We ran transition-state theory on optB88-vdW//r2SCAN+rVV10 (no better than guessing on published processes) on the initial uptake of methoxo(methyl)bis(methylcyclopentadienyl)hafnium after the inhibitor butylphosphonic acid (100 Pa; a layer with a one-molecule gap in each cell wherever it stays) on bare Cu(111) versus amorphous HfO2 with 6.7 OH per nm² (precursor at 10 Pa) (remark: r2SCAN+rVV10 missed its lab check on sticking probabilities; first steps on ideal surfaces, not a film's selectivity; one patch of a glass that a learned potential made; the limits are for a further step that takes 1 s or no time; this approach missed its lab check on selectivity; uptake on Cu(111) may be too low; uptake on HfO2 is rough) and found that its lower bound on the base-10 logarithm of the uptake rate on Cu(111) relative to HfO$_2$ at 150 °C is -25.6 and its log10(uptake rate on Cu(111) / uptake rate on HfO$_2$) at 150 °C, upper limit is -24.1.